DFT results

Compound	Space group	Case	Functional	Principal ¹³C hyperfine coupling constant of smallest magnitude [MHz]	Intermediate-magnitude principal value of the ¹³C hyperfine tensor [MHz]	¹³C hyperfine principal value A_zz (largest in magnitude) [MHz]	Core-polarization contribution to the ¹³C isotropic hyperfine coupling constant [MHz]
cubic diamond (C)	-	substitutional chromium, charge -1, spin 1/2, about D2d symmetry, nucleus: C with 3 C at 1.50 Å and 1 Cr at 1.78 Å, 1.78 Å from the atom with the most spin, mean of 4 alike	HSE	-16.4	-18.0	-18.0	4.15
4H-SiC	P63mc	Mg on Si's site next to vanadium (V, which isn't a vacancy) on Si's site, 4H polytype, charge +1, spin 1, on the hexagonal site of Si and the quasi-cubic site of Si, about Cs symmetry, nucleus: C with 4 Si at 1.88 to 1.90 Å, 2.9 Å from the atom with the most spin, mean of 2 alike	HSE	1.91	2.09	11.2	-3.41